Computed values

crystal; space group; method; result
Co4Ga11Mn9; Cm; r²SCAN; ΔH_f -0.1 eV/atom
HfInSc2; P21/m; r²SCAN; ΔH_f -0.3 eV/atom
EuSi; Cmcm; r²SCAN; "average net Bader charge per Eu atom 1.18 e; average net Bader charge per Si atom -1.18 e"
Br3CuK2; Pnma; HSE06; calculated VBM–CBM gap 3.7 eV
TaNb4Sb4; I4/m; r²SCAN; "avg. Bader vol. (Ta) 18.0 Å3; avg. Bader vol. (Nb) 16.5 Å3; avg. Bader vol. (Sb) 27.0 Å3"
Ba2Ge3Zn6; P-62m; r²SCAN; "plasma frequency ω_p 2.66 eV; root-mean-square Fermi velocity 5.09 ×10⁵ m/s; ρλ 36.3 ×10⁻¹⁶ Ω m²; lowest plasma frequency ω_p 1.83 eV; maximum Drude plasma frequency 3.82 eV; ρλ along the most favorable axis 17.5 ×10⁻¹⁶ Ω m²"
GaIrRuZn; F-43m; r²SCAN; "avg. Bader vol. (Ru) 15.6 Å3; avg. Bader vol. (Ir) 18.3 Å3; avg. Bader vol. (Zn) 9.8 Å3; avg. Bader vol. (Ga) 10.3 Å3"
Na4CaCl6; Cmcm; HSE06; "calculated minimum direct band gap 6.41 eV; calculated band gap including spin-orbit coupling 6.39 eV"